Calculated properties

Q: What does DD-PBE0 on HSE06 geometries give for the tantalum-carbon pair (TaZr–CO) in monoclinic zirconium oxide (charge 0, spin 1/2, on the O site with 4 Zr at a mean 2.21 Å, about C1 symmetry, nucleus: Zr with 6 O at 2.04 to 2.29 Å and 1 C at 2.35 Å, 2.35 Å from the atom with the most spin) (remark: hardly checked against measurements for such a metal; this charge is never the stable one; the isotropic part lacks core polarization)?
A: The ⁹¹Zr anisotropic hyperfine coupling constant b (A∥ = a + 2b) is -14.5 MHz.